Simulation summary

| Formula | Symmetry | Case | Theory | Remark | Substitution energy [eV] |
|---|---|---|---|---|---|
| Hf-Cu-Ga-Al compound HfCuGaAl | Pmmm | Au-on-Ga substitution, on 1 of 8 sublattice sites | PBEsol | - | 0.3 |
| BaB2GeO6 | R-3 | S substituting for O, 1 in 24 | vdW-DF-cx | doubtful: it includes the strain energy of another functional's geometry | 3.9 |
| ordered TiTa₀.₅Nb₀.₅Co₆ | P4/mmm | Ag-on-Ti substitution, on 1 of 4 sublattice sites | r2SCAN | doubtful: the cells may be in different spin or electronic states, so their differences needn't come from the stated change | 1.5 |
| TaZrS₂Te₂ | P3m1 | vanadium-on-Ta substitution, on 1 of 4 sublattice sites | LDA | doubtful: it includes the strain energy of another functional's geometry | 0.4 |
| Mn-Co-Al compound Mn₂CoAl | F-43m | Li-on-Mn substitution (next to 4 Co and 4 Mn), on 1 of 16 sublattice sites | MACE-MPA-0+D3(BJ) (machine-learned potential) | - | 0.9 |
| Sn₃Ge₂Si₇ | P3m1 | C-on-Si substitution (site 7 of 7), on 1 of 21 sublattice sites | SG4 | - | 1.1 |
| FeCaSrBaO₆ | F-43m | K-on-Ca substitution, on 1 of 4 sublattice sites | r2SCAN | doubtful | 5.2 |
| Sr3B2O6 | R-3c | Ge substituting for B, 1 in 8 | HSE06 | - | 4.5 |
| Ca-Nb-Ru compound CaNb₂Ru₃ | P4/mmm | W-on-Nb substitution, on 1 of 8 sublattice sites | r²SCAN+rVV10 | - | 1.3 |
| Sr2Pt4Al3Si | C222 | Pb substituting for Al (4-fold site), 1 in 9 | PET-OMat-S (machine-learned potential) | - | 1.7 |
| spinel VMg₂O₄ | - | Na-on-Mg substitution, on 1 of 8 sublattice sites | PBEsol | - | 1.2 |
| Ru-Al compound RuAl₂ | I4/mmm | Ti-on-Al substitution, on 1 of 18 sublattice sites | r²SCAN+D3(BJ) | - | 0.6 |
| potassium zirconium oxide K₄Zr₅O₁₂ | P-3m1 | Cs-on-K substitution (site 2 of 2), on 1 of 8 sublattice sites | WC | doubtful: it includes the strain energy of another functional's geometry | 0.4 |
| titanium disulfide | I4₁/amd | Mo-on-Ti substitution, on 1 of 8 sublattice sites | vdW-DF3-opt1 | doubtful: it includes the strain energy of another functional's geometry | 2.4 |
| francium thallium rhodium fluoride Fr₂TlRhF₆ | Fm-3m | Zn-on-Tl substitution, on 1 of 4 sublattice sites | HSE06 | doubtful: it includes the strain energy of another functional's geometry | 2.2 |
| ordered Sc₀.₆₂₅Ga₀.₃₇₅N | P2/m | In-on-Ga substitution (site 2 of 2), on 1 of 6 sublattice sites | HSE06 | - | 0.9 |